Simulation summary

hybrid DFT (HSE06) predicts that K2CuMgBr5 [Cmc21] has a computed E_g of 3.5 eV. hybrid DFT (HSE06) predicts that YCoF7 [P21/c] has a computed E_g of 3.5 eV. hybrid DFT (HSE06) predicts that Na3Sm2TbTe6 [C2/m] (remark: 4f levels left out) has a computed E_g of 1.7 eV. hybrid DFT (HSE06) predicts that AgBr6K2Y [P21/c, No. 14] has a computed E_g of 4.5 eV. hybrid DFT (HSE06) predicts that quadruple perovskite Cr4Cu3LaO12 has a computed E_g of 1.7 eV. hybrid DFT (HSE06) gives Pd2Te4V [C2/m, No. 12] a computed E_g of 0.0 eV. hybrid DFT (HSE06) gives CaCl8Co2Tl [P-1, No. 2] a computed E_g of 0.3 eV. hybrid DFT (HSE06) predicts that CuO6RhTe [P-31c, No. 163] has a computed E_g of 0.4 eV. DFT (r2SCAN) gives Ag4Al3 [Cm] a computed E_g of 0.0 eV. hybrid DFT (HSE06) predicts that As2Se3 [C2/m, No. 12] has a computed E_g of 1.1 eV. In experiments on As2Se3 (amorphous), the optical gap is 1.76 eV (298 K, Tauc gap). hybrid DFT (HSE06) predicts that K-dawsonite (KAl(CO3)(OH)2) has a computed E_g of 7.2 eV. hybrid DFT (HSE06) gives Ba2O6SrW [C2/m, No. 12] a computed E_g of 4.3 eV. hybrid DFT (HSE06) predicts that Cu2GdHoO2S2 [P4mm, No. 99] (remark: 4f levels left out) has a computed E_g of 2.7 eV. r²SCAN+U+rVV10 gives Cl6HgMn [R-3m, No. 166] a computed E_g of 1.0 eV. DFT (r2SCAN) gives Mg3Ru2Y2 [C2/m, No. 12] a computed E_g of 0.0 eV. hybrid DFT (HSE06) predicts that LiYbP4O12 [C2/c] has a computed E_g of 5.0 eV. hybrid DFT (HSE06) gives ordered InGa0.5Al0.5S3 [C2/c, No. 15] a computed E_g of 2.2 eV. DFT (r2SCAN) predicts that N2Sr3 [R-3, No. 148] has a computed E_g of 0.0 eV. hybrid DFT (HSE06) predicts that ordered ScTe0.5Se0.5 [R3m, No. 160] has a computed E_g of 0.0 eV. hybrid DFT (HSE06) gives Cu3F6K [P1, No. 1] a computed E_g of 0.0 eV. hybrid DFT (HSE06) gives Cr3O24Ta8 [Imm2, No. 44] a computed E_g of 0.0 eV. hybrid DFT (HSE06) predicts that CeS7Sr3 [Imm2, No. 44] has a computed E_g of 2.0 eV. hybrid DFT (HSE06) predicts that AgBaF6Tl [P312, No. 149] has a computed E_g of 3.3 eV. r²SCAN+U predicts that BaCoEr2O5 [Pnma, No. 62] (remark: 4f levels left out) has a computed E_g of 2.9 eV.